crystal  symmetry  method  remark  result
Zn4SSe2Te  P-4m2, tetragonal  GAM  doubtful  orientationally averaged effective hole mass (harmonic average) 0.272 m₀
Cu2K2SSe  Amm2, orthorhombic  GGA-PBEsol  doubtful  orientationally averaged effective hole mass (harmonic average) 0.519 m₀
Sn2CaSrTeS3  Pm, monoclinic  vdW-DF2  -  orientationally averaged effective hole mass (harmonic average) 0.549 m₀; energy relative to the composition-weighted average of SrCaSn2Te4 and SrCaSn2S4 in their P2/m forms 32.02 meV per atom
SrTiF6  R-3m  r²SCAN  -  orientationally averaged effective hole mass (harmonic average) 2.825 m₀
Ca4H6BrCl  C2/m, monoclinic  r²SCAN+D3(BJ)  -  orientationally averaged effective hole mass (harmonic average) 0.262 m₀; largest normal-mode wavenumber at the simulation cell's Brillouin-zone center 1179 cm⁻¹; energy relative to the composition-weighted average of Ca2H3Br and Ca2H3Cl in their P-3m1 forms 2.900 meV per atom
Al3GaIn3Sb7  R3m, rhombohedral  r²SCAN  doubtful: the gap is so narrow that the bands may be inverted  orientationally averaged effective hole mass (harmonic average) 0.108 m₀
Ga2Cu2Se3Te  C2, monoclinic  r²SCAN  -  orientationally averaged effective hole mass (harmonic average) 0.200 m₀
In3TlF4  I4mm, tetragonal  LMBJ  -  orientationally averaged effective hole mass (harmonic average) 0.578 m₀
AuRbICl  R3m, rhombohedral  LDA  doubtful  orientationally averaged effective hole mass (harmonic average) 1.871 m₀
B5Bi2As2Sb  R3m, rhombohedral  revTPSS  doubtful: the gap is so narrow that the bands may be inverted  orientationally averaged effective hole mass (harmonic average) 0.177 m₀
Al3ScSi2O10  Pnn2, orthorhombic  r²SCAN  -  orientationally averaged effective hole mass (harmonic average) 3.374 m₀
Ag2MgSiS4  I-42m, tetragonal  vdW-DF2  -  orientationally averaged effective hole mass (harmonic average) 1.217 m₀